- gaseous CuCp(NMe3): PBE0-D3(BJ) shortest Cu-C distance, centre to ligand 2.186 Å, longest Cu–C coordination distance at the Cu center 2.208 Å, central-atom-to-ligand Cu-N distance 1.961 Å, q(Cu) of the central atom, IAO 0.76 e, atoms-in-molecules (AIM) charge of the central Cu atom 0.50 e
- gaseous CuCp(PH3)⁺, doublet, cation of: (cyclopentadienyl)(phosphine)copper: ωB97X-D3(BJ) minimum center–ligand bond length r(Cu–C) 2.259 Å, longest center-to-ligand Cu–C distance 2.286 Å, Cu–P distance 2.228 Å, angle at Cu between the Cp ring center and P 179 degrees